{"formula": "monoclinic gallium oxide", "case": "defect pair of a vacancy on the Ga sublattice and a F atom occupying an O lattice site (V_Ga–F_O), charge +1, spin 3/2, on the Ga site with 4 O at a mean 1.84 Å and the O site with 3 Ga at a mean 1.91 Å, about Cs symmetry, nucleus: Ga with 4 O at 1.82 to 1.87 Å, 1.87 Å from the atom with the most spin, mean of 2 alike", "xc": "PBEsol on HSE06 geometries", "remark": "the ground state is unsure", "CQ(⁶⁹Ga) [MHz]": -17.6, "net unpaired spin inside the atomic Voronoi polyhedron [electrons]": -0.005}
{"formula": "wurtzite GaN", "sg": "P63mc", "case": "interstitial N, charge +1, spin 1, about Cs symmetry, nucleus: Ga with 4 N at 1.92 to 1.95 Å, 4.58 Å from the atom with the most spin, mean of 2 alike", "xc": "DD-PBE0 on HSE06 geometries", "CQ(⁶⁹Ga) [MHz]": -6.80, "net unpaired spin inside the atomic Voronoi polyhedron [electrons]": 0.003}
{"formula": "InGaZnO4 (IGZO)", "sg": "P2/m", "case": "defect pair of interstitial H and a Li atom occupying a Zn lattice site (H_i–Li_Zn), Ga and Zn ordered in rows, charge +1, spin 1/2, about C1 symmetry, nucleus: Ga with 5 O at 1.85 to 2.10 Å, 1.98 Å from the atom with the most spin", "xc": "DD-PBE0 on HSE06 geometries", "CQ(⁶⁹Ga) [MHz]": 23.9, "net unpaired spin inside the atomic Voronoi polyhedron [electrons]": -0.010}